Calculated properties

[HSE06 on r²SCAN geometries] amorphous InGaZnO4, O atom (bonded to 1 In, 2 Ga and 1 Zn; 3.85 Å from the defect) at an O vacancy holding one H (charge +1; as H on metal; the missing O was bonded to 1 In, 1 Ga and 2 Zn; nearest metals Zn at 2.1 Å, Ga at 2.1 Å, In at 2.1 Å, Zn at 2.3 Å and Zn at 3.3 Å) (remark: such values missed their lab check; a learned potential made the glass): nuclear quadrupole coupling constant C_Q of ¹⁷O = -1.85 MHz